Calculated properties

According to LDA, the B2NP(100) surface (P-4m2) (slab thickness = 4.3 Å) (remark: doubtful: it includes the strain energy of another functional's geometry) has a surface energy of 2.10 J m-2.
According to MS-PBEl, the NbV2W3Mo6(010) surface (Cmmm) (slab thickness = 14.0 Å) (remark: doubtful: it includes the strain energy of another functional's geometry) has a surface energy of 3.69 J m-2.
According to HSE06, the AuCu5(10-10) surface (P-62m) (slab thickness = 3.9 Å) (remark: doubtful: it includes the strain energy of another functional's geometry) has a surface energy of 1.34 J m-2.
At the PET-OMat-S (machine-learned potential) level, the ordered Cd0.4Zn0.6Se0.4Te0.6(010) surface (Cm) (slab thickness = 8.6 Å) shows a surface energy of 0.23 J m-2.
At the HSE06 level, the La8Zn(110) surface (I4/mmm) (slab thickness = 15.1 Å) (remark: doubtful: it includes the strain energy of another functional's geometry) shows a surface energy of 0.72 J m-2.
At the HSE06 level, the Hf2NiCu3Al2(11-20) surface (P3m1) (slab thickness = 4.1 Å) (remark: doubtful: it includes the strain energy of another functional's geometry) shows a surface energy of 1.89 J m-2.
According to PET-OMat-S (machine-learned potential), the (11-20) surface of Na4AgI5 (R-3m) (6.7 Å film) has a surface energy of 0.17 J m-2.
At the LDA level, the (100) surface of HfAgZn (P4/nmm) (7.8 Å film) (remark: doubtful: it includes the strain energy of another functional's geometry) shows a surface energy of 1.87 J m-2.
According to SCAN+rVV10, the (100) surface of AgCuZn2 (I-4m2) (3.7 Å film) (remark: doubtful: it includes the strain energy of another functional's geometry) has a surface energy of 1.41 J m-2.
According to optB88-vdW, the NbPtGe(001) surface (Pnma) (slab thickness = 11.2 Å) (remark: doubtful: it includes the strain energy of another functional's geometry) has a surface energy of 1.76 J m-2.
According to PBEsol, the FePt4Ni4(110) surface (I4/mmm) (slab thickness = 11.1 Å) has a surface energy of 2.21 J m-2.
According to LDA, the Hf2Ti4In2C(101) surface (I4/mmm) (slab thickness = 19.6 Å) (remark: doubtful: it includes the strain energy of another functional's geometry) has a surface energy of 1.86 J m-2.
According to HSE06, the (100) surface of cesium tetrafluoroarsenate(III) (C2) (slab thickness = 11.4 Å) has a surface energy of 0.07 J m-2.
At the r2SCAN+SOC level, the (11-20) surface of Ta2N (P-31m) (5.3 Å film) (remark: doubtful: it includes the strain energy of another functional's geometry) shows a surface energy of 3.34 J m-2.
According to PBEsol, the Au5Ag(10-10) surface (P-62m) (slab thickness = 8.6 Å) has a surface energy of 1.23 J m-2.
According to PBEsol, the (100) surface of Cs2PtF4Cl2 (I4/mmm) (10.4 Å film) has a surface energy of 0.14 J m-2.
At the HSE06 level, the (001) surface of Ti4Mo3 (C2/m) (10.4 Å film) (remark: doubtful: it includes the strain energy of another functional's geometry) shows a surface energy of 2.57 J m-2.
At the PBEsol level, the Ta2Mn(001) surface (I4/mmm) (slab thickness = 9.7 Å) shows a surface energy of 3.35 J m-2.
At the EAM (force field) level, the Zr4Cu3(101) surface (I4/mmm) (slab thickness = 12.7 Å) shows a surface energy of 1.49 J m-2.
According to PBEsol, the Ga2STe2(100) surface (Imm2) (slab thickness = 12.3 Å) has a surface energy of 0.38 J m-2.
According to r2SCAN, the IrIn2O6(001) surface (Pnnm) (slab thickness = 8.7 Å) has a surface energy of 1.50 J m-2.
According to r2SCAN, the La2Mn2CGe2(010) surface (C2/m) (slab thickness = 4.1 Å) (remark: doubtful) has a surface energy of 1.13 J m-2.
According to r2SCAN, the BaScAs(101) surface (P4/nmm) (slab thickness = 4.0 Å) has a surface energy of 0.68 J m-2.
According to r2SCAN, the LiNi2Si(110) surface (Fm-3m) (slab thickness = 5.8 Å) has a surface energy of 1.44 J m-2.